[GGA-PBEsol] Zn2SiGeP4 in I-4: formation energy = -0.3 eV/atom
[HISS] monoclinic Zn3Mo2O9 in P2_1/m: calculated widest gap near the Fermi level = 5.122 eV, calculated gap between filled and empty levels = 5.122 eV
[HSE] tI32-BaGe3, neutral interstitial nitrogen, 32-atom cell, chemical potentials of the pure elements (remark: doubtful: it includes the strain energy of another functional's geometry): formation energy = 1.2 eV
[r²SCAN] monoclinic calcium wolframate in P2/c, (010) surface, film thickness 17.3 Å: surface energy = 0.4 J/m2
[vdW-DF-C09] Ta4W3Ir in Pmmm, Nb substituting for Ta (next to 2 Ir and 6 W), 1 in 16 (remark: doubtful: it includes the strain energy of another functional's geometry): substitution energy = 0.2 eV
[PET-OMAD-S (machine-learned potential)] hexagonal Sc3Zr in P-6m2, (11-20) surface, film thickness 9.8 Å: surface energy = 1.4 J/m2
[GGA-PBEsol] tetragonal Zr2NbSi2 in P4/mbm, (101) surface, film thickness 11.4 Å: density of states within about 0.2 eV of the Fermi level = 0.608 states/eV per atom
[r²SCAN] B2 caesium auride, substitutional zinc impurity at the gold site, 1-in-16 replacement: lattice constant a = 4.293 Å, mean distance from the doped site to its 8 nearest neighbours = 3.848 Å, change in volume per atom = 1.007 %
[GGA-PBEsol] PbCdOCl2 in P21/c: lowest optical phonon at the zone centre (negative if imaginary) = 23.92 cm⁻¹
[r2SCAN+D3(BJ)] monoclinic CdZn2S3 in Cm, neutral cadmium-site vacancy (site 1 of 2), 36-atom cell, chemical potentials of the pure elements: formation energy = 4.2 eV
[GGA-PBEsol] Ba4Zn2In in R-3m, (11-20) surface, 8.6 Å film: work function = 2.5 eV
[SevenNet-0 (machine-learned potential)] tetragonal Y5Ir4Ni in P4/mmm: shear modulus (Hill average) = 27.41 GPa, Young's modulus (Hill average) = 76.10 GPa, elastic constant C11 = 146.0 GPa, elastic constant C12 = 99.50 GPa, elastic constant C13 = 97.41 GPa, elastic constant C33 = 140.1 GPa